Simulation summary

At the r²SCAN+rVV10 level, a surface Ru atom (bonded to 9 Ru, and to S of the adsorbate; 1.2 Å below the adsorbate-free surface's top heavy atom) beside intact adsorbed thiophene on Ru(0001) slab with an ordered (2×2) overlayer of O adatoms in threefold hcp positions (¼ monolayer) (areal coverage of 0.99 per square nanometer) (remark: partly dissociated, with a bond stretched by over 18%; a bond of the surface opens) shows a Ru-Ru bond length (min) of 2.56 Å, a d_max(Ru–Ru) of 2.82 Å and a Ru–S bond length to the adsorbate of 2.34 Å.